DFT results

- CaMn$_{2}$Bi$_{2}$ (No. 164), neutral Mn antisite on the Bi site, 30-atom host supercell: DFT-PBEsol (remark: doubtful: the moment doesn't fit the electron count, so bands are partly filled on this k-mesh) total magnetic moment per cell 2.375 μ_B, maximum spin magnetic moment on a single atom 3.972 μ_B
- TiSnS$_{4}$ (No. 12): r2SCAN+D3(BJ) lattice parameter along the a axis 13.08 Å, b 3.532 Å, lattice parameter c 6.229 Å, density 3.834 g/cm^3, mean NN distance 2.470 Å, average distance from Sn to its 6 nearest neighbors 2.545 Å